Calculated properties

At the HSE06 level, Sc2ZrTiAg8 [I4/mmm] shows a theoretical band gap of 0.00 eV. According to r2SCAN, BaSr2PbSb2O [I4mm] has a hole mass (harmonic mean over directions) of 0.272 m_e and a highest zone-centre vibration of the computed cell of 268.6 cm⁻¹. At the HSE06 level, NbTiGe<sub>2</sub>Si<sub>2</sub> [F222, #22] shows a formation energy of -0.50 eV per atom. According to HSE06, Hg<sub>3</sub>NBr<sub>3</sub> [Pm, #6] has a mean distance from the Br site to its first shell of neighbours of 2.940 Å.